First-principles data

Task: estimate the r²SCAN on r²SCAN+rVV10 geometries result for a C atom (bonded to 2 H, C and S) of intact adsorbed BuSH on hydroxylated monoclinic HfO2 (-111) facet with 2.3 terminal OH and 2.3 μ-OH groups per nm² (adsorption density 0.76 nm⁻²).
Answer: Bader effective charge of carbon in the ground state -0.06 e, final-state Bader charge of C, including the core-hole charge -1.07 e and adsorbate Bader electron gain in the core-hole state (overstates charge transfer) 0.14

Task: estimate the r²SCAN on r²SCAN+rVV10 geometries result for a C atom (bonded to 3 H and C) of intact adsorbed HexSH on (2×2)-O_hcp/Ru(0001) at θ_O = 0.25 (adsorption density 0.99 nm⁻²).
Answer: Bader effective charge of carbon in the ground state -0.01 e, final-state Bader charge of C, including the core-hole charge -1.12 e and adsorbate Bader electron gain in the core-hole state (overstates charge transfer) 0.37

Task: estimate the r²SCAN on r²SCAN+rVV10 geometries result for a C atom (in C8H20HfO4; bonded to 2 H, O and C; C-O 1.45 Å, C-C 1.51 Å) of reacted Hf(OEt)4 (split into C6H15HfO3 (on O) and C2H5O (on Si)) on non-crystalline SiO2 carrying 4.1 OH per nm² of surface (adsorption density 0.34 nm⁻²) (remark: one small patch, and a learned potential made the glass; the surface is metastable, as it has a lower form; other products may be lower).
Answer: Bader effective charge of carbon in the ground state 0.47 e, final-state Bader charge of C, including the core-hole charge -0.57 e and adsorbate Bader electron gain in the core-hole state (overstates charge transfer) 0.10

Task: estimate the r²SCAN on r²SCAN+rVV10 geometries result for a C atom (bonded to 3 H and C; one of 4 alike) of gaseous tetraethylgermane (GeEt4) (isolated gas-phase molecule).
Answer: Bader effective charge of carbon in the ground state 0.00 e and final-state Bader charge of C, including the core-hole charge -1.10 e

Task: estimate the r²SCAN on r²SCAN+rVV10 geometries result for a C atom (bonded to O and Co; one of 3 alike) of gaseous tricarbonyl(nitrosyl)cobalt (Co(CO)3(NO)) (isolated gas-phase molecule).
Answer: Bader effective charge of carbon in the ground state 1.00 e and final-state Bader charge of C, including the core-hole charge 0.47 e

Q: What does r²SCAN on r²SCAN+rVV10 geometries give for a C atom (bonded to O and Ir of the surface) of reacted CF (split into CO (with O from the slab, on Ir) and F (on Ir)) on Ir(111), with a quarter layer of O in fcc hollows (2×2) (coverage 0.98 per nm²) (remark: other products may be lower)?
A: The Bader effective charge of carbon in the ground state is 1.06 e, the final-state Bader charge of C, including the core-hole charge is 0.37 e and the adsorbate Bader electron gain in the core-hole state (overstates charge transfer) is 1.71.

Q: What does r²SCAN on r²SCAN+rVV10 geometries give for a C atom (in C7H13HfN2; bonded to 3 H and N; one of 2 alike) of the adsorbed product of the step N-Hf(C5H5)(NMe2)2* + NH3 → N-Hf(C5H5)(NH2)(NMe2)* + HNMe2 (earlier: HfCp(NMe2)3 binds at N-H and loses NMe2 as HNMe2) on (0001)-oriented β-Si3N4 with surface concentrations of 6.0 × 10¹⁴ NH2/cm² and 6.0 × 10¹⁴ NH/cm² (adsorption density 0.67 nm⁻²) (remark: the product may have lower forms)?
A: The Bader effective charge of carbon in the ground state is 0.36 e, the final-state Bader charge of C, including the core-hole charge is -0.76 e, the adsorbate Bader electron gain in the core-hole state (overstates charge transfer) is 0.11 and the initial-state ΔBE(C 1s) range across like atoms (max − min) is 0.11 eV.

Task: estimate the r²SCAN on r²SCAN+rVV10 geometries result for a C atom (in C4H13AlN; bonded to 2 H, N and C) of reacted AlH3(NEtMe2) (split into C4H13AlN (on Cu) and H (on Cu)) on clean Cu(111) (adsorption density 1.14 nm⁻²) (remark: other products may be lower; the hole is probably overscreened in this small cell).
Answer: final-state Bader charge of C, including the core-hole charge -0.77 e and adsorbate Bader electron gain in the core-hole state (overstates charge transfer) 0.49

Q: What does r²SCAN on r²SCAN+rVV10 geometries give for a C atom (in C4F3; bonded to 2 C, and to Ru of the surface) of reacted hexafluorobutadiene (split into 3 × F (on Al and Ru) and C4F3 (on Al and Ru)) on bare RuAl(110) (coverage 1.00 per nm²) (remark: other products may be lower)?
A: The Bader effective charge of carbon in the ground state is -0.19 e, the final-state Bader charge of C, including the core-hole charge is -1.31 e and the adsorbate Bader electron gain in the core-hole state (overstates charge transfer) is 0.77.

Task: estimate the r²SCAN on r²SCAN+rVV10 geometries result for a C atom (in C5H7O2; bonded to 3 H and C; one of 2 alike) of reacted acetylacetone (enol) (split into C5H7O2 (on Zn) and H (on O)) on hydroxylated wz-ZnO(0001) (5.6 μ-OH nm⁻²) (adsorption density 0.92 nm⁻²) (remark: the slab has an unscreened polarization field; other products may be lower).
Answer: Bader effective charge of carbon in the ground state 0.01 e, final-state Bader charge of C, including the core-hole charge -1.11 e, adsorbate Bader electron gain in the core-hole state (overstates charge transfer) 0.13 and initial-state ΔBE(C 1s) range across like atoms (max − min) 0.05 eV

Q: What does r²SCAN on r²SCAN+rVV10 geometries give for a C atom (in C4HF5, which has no bond to the surface; bonded to H and 2 C) of reacted hexafluorobutadiene (split into C4HF5 (with H from the slab, with no bond to the surface) and HF (with H from the slab, with no bond to the surface)) on O/TiN(111) (1 ML in bulk-continuation N sites, 1/3 of the O present as OH) (adsorption density 1.08 nm⁻²) (remark: an idealized termination; other products may be lower; a charge-transfer final state, so the main line may lie higher)?
A: The final-state Bader charge of C, including the core-hole charge is -1.20 e and the adsorbate Bader electron gain in the core-hole state (overstates charge transfer) is 0.49.

Q: What does r²SCAN on r²SCAN+rVV10 geometries give for a C atom (bonded to 3 H and Pt, and to Mo of the surface) of intact adsorbed Pt(MeCp)Me3 on clean Mo(110) (adsorption density 0.89 nm⁻²) (remark: partly dissociated, with a bond stretched by over 18%)?
A: The Bader effective charge of carbon in the ground state is -0.26 e, the final-state Bader charge of C, including the core-hole charge is -1.12 e and the adsorbate Bader electron gain in the core-hole state (overstates charge transfer) is 0.65.